Calculated properties

Within r²SCAN, orthorhombic PtPd₂V₂ in Cmmm is found to have a Pd quadrupolar coupling constant CQ (absolute value) of 88.4 MHz and a highest Pd NQR frequency of 25.9 MHz.
monoclinic AmCN₂Cl in P2₁/m was studied in r²SCAN, where its spontaneous magnetization equals 0.93 T.